[r2SCAN-D4//ωB97X-D3(BJ)] splitting of RuCl(g) into atomic ruthenium and atomic chlorine (remark: not checked against measurements; includes a large, rough spin-orbit shift; an atom's spin-orbit lowering may be too small): bond dissociation energy at 0 K = 3.76 eV